Formula & System & Method & Remark & Result \\
\hline
CO/GaN(10-10), clean surface & coverage 1.01 per nm², intact & ωB97M-V//r2SCAN+rVV10 & not checked against measurements & adsorption energy, negative when adsorption is favourable -0.25 eV \\
the reaction AlH(acac)* → Al(acac)* + H* on Al/Sc-terminated Al3Sc(111) & acac: acetylacetonate & RPBE//rev-vdW-DF2 & - & activation energy from the adsorbed reactant 0.34 eV \\
fcc Au Σ7 (321)[-111] symmetrical tilt boundary containing Sn & one solute atom per 0.95 nm² & r2SCAN & only its sign was checked against measurements & Rice-Wang change in work of separation per solute atom, solute left in its as-cleaved position (negative if embrittling) -0.41 eV; segregation-induced change in ideal work of fracture per unit area, solute staying at its as-cleaved site -0.07 J/m² \\
adsorbed CHCHCCHC on Ni(111) & - & optB88-vdW//rev-vdW-DF2 & the same calculation in rev-vdW-DF2 missed its lab check & formation energy w.r.t. CH4(g) + H2(g) 5.79 eV \\
wurtzite Al0.67Sc0.33N co-doped with Ca (2.08% of cation sites) and Si (2.08% of cation sites) & stress-free, one quasi-random Al30Sc16SiCaN48 cell & HSE06 & not checked against measurements & a-axis lattice parameter 3.272 angstrom; c 5.008 angstrom \\
amorphous InGaO_x (In/Ga = 1/1) & O atom (bonded to 3 In and 1 Ga at 1.87 to 2.41 Å), defect-free, quenched sample 4 & r2SCAN & such values missed their lab check; a learned potential made the glass & NQCC C_Q for ¹⁷O 3.16 MHz; EFG asymmetry parameter η 0.32 \\
amorphous indium gallium zinc oxide with an atomic ratio of In:Ga:Zn = 1:2:1 & O atom (bonded to 3 In and 1 Zn; 3.37 Å from the defect) at an O vacancy (charge +2; the missing O was bonded to 2 In and 1 Ga; nearest metals In at 2.4 Å, Ga at 2.6 Å, Ga at 2.8 Å, In at 3.0 Å and Ga at 3.2 Å) & LAK on r2SCAN geometries & such values missed their lab check; a learned potential made the glass & NQCC C_Q for ¹⁷O -3.42 MHz \\
dehydrated amorphous SiO2 surface exposing strained silicon atoms and bearing 1.4 free OH groups per square nanometer & N atom (bonded to 3 C; one of 2 alike) of intact adsorbed 1,3-dimethylimidazol-2-ylidene, coverage 0.69 per nm² & r2SCAN+rVV10 & one small patch, and a learned potential made the glass; the surface is metastable, as it has a lower form & d_min(N–C) 1.35 angstrom; N-C bond length (max) 1.46 angstrom; Δz above the uppermost heavy atom of the adsorbate-free surface 1.0 angstrom \\